| Crystal | Symmetry | Functional | Result | measured |
|---|---|---|---|---|
| Ag2WO4 (silver(I) tungstate) | No. 55 | r2SCAN+rVV10 | density 8.56 g/cm³; energy above competing phases 114 meV/atom; cohesive energy 5.05 eV/atom | Ag2WO4 (high-temperature, Pnn2): density = 7.88 g/cm³ |
| Ta5PdSi2 | No. 140 | r2SCAN | density 13.66 g/cm³; energy above competing phases 105 meV/atom; cohesive energy 7.10 eV/atom; states at Fermi level 0.72 per eV per atom | - |
| pyrochlore cadmium osmate | - | r2SCAN | density 8.99 g/cm³; energy above competing phases -79 meV/atom; cohesive energy 4.71 eV/atom | - |
| CsTl2LuF6 | No. 14 | PBE | density 6.07 g/cm³; energy above competing phases 5 meV/atom; cohesive energy 4.46 eV/atom | - |